Calculations on adsorption system of Br₂ on hydroxylated ZrO₂(1̄11) (monoclinic phase), 4.5 bridging OH nm^-2 (associative (non-dissociative) adsorption at 0.75 nm⁻²) with r2SCAN+rVV10 (remark: a bond of the surface opens) yield a shortest adsorbate–surface Br–Zr distance of 2.97 Å, a shortest adsorbate–surface Br–O distance of 2.26 Å, a d_min(H···Br) for O-H···Br hydrogen bonds donated by the surface of 2.55 Å and a largest change in Br–Br bond distance upon adsorption of 0.136 Å.